First-principles data

vacancy-compensated Sr-doped Pca2₁ Hf0.5Zr0.5O2, Sr on 6.25% of cation sites and vacancies on 3.12% of O sites, (001) film, +2% biaxial strain, Hf15Zr15Sr2O62 SQS cell, homogeneous polarization switching via Pbcm with O crossing the cation planes by DFT (LDA) (remark: the same calculation in r2SCAN+rVV10 missed its lab check; real films switch at far lower fields) -> intrinsic coercive field from the path's steepest slope (forward) 16.8 MV/cm, intrinsic coercive field from the path's steepest slope (backward) 16.9 MV/cm